DFT results

HSE06+D3 gives BrClN (space group P-1, triclinic) (+2.4% (100) biaxial strain) a longest Cl bond length in the first coordination shell of 2.372 Å.